First-principles data

Crystal, System, Theory, Remark, Result
"a-SiC:H (42 at.% H, Si₄₀C₄₄H₆₀)", "reaction Si-H + H2 → Si-H + H2 of one molecule with one Si-H bond, typical-bond average, N = 3", r2SCAN on r2SCAN+rVV10 geometries, "barely checked against measurements; the glass is a bond-switching model; probably about 0.2 eV too low, to judge by coupled cluster on molecules", saddle-point energy (isolated molecule + pristine glass taken as zero) 2.78 eV; transition-state energy above the molecule's lowest state beside the bond 2.54 eV
gas-phase dissociation SnH2(tBu)⁺ → SnH(tBu)⁺ + H, -, ωB97M-V//ωB97X-D3(BJ), not checked against measurements, fragmentation energy at 0 K 2.62 eV